Computed values

MACE-MPA-0 (machine-learned potential) predicts that Ag$_{9}$Zn$_{2}$ (C2/m) has a bulk modulus K of 80 GPa.
r2SCAN meta-GGA gives PtSbTa$_{5}$V (Pmm2) a theoretical bandgap of 0.00 eV.
r2SCAN meta-GGA predicts that Co6Sn5Al (Cmmm) has an a of 4.352 Å, a b-axis lattice constant of 13.10 Å, a lattice parameter c of 6.151 Å, a D$_{calc}$ of 9.223 g cm⁻³, a mean NN distance of 2.630 Å and a shortest Co–X distance (X in the first shell) of 2.598 Å.
r2SCAN+rVV10 predicts that V6MnCo (Cmmm) (Cmmm order) has an E$_{form}$ of -0.10 eV atom⁻¹.